Task: estimate the LDA result for NiAlPSe [R3m, rhombohedral].
Answer: ΔH_f -0.4 eV atom⁻¹

Q: What does r2SCAN give for MgHg4STe4 [Imm2]?
A: The longest Hg bond length in the first coordination shell is 2.845 Å.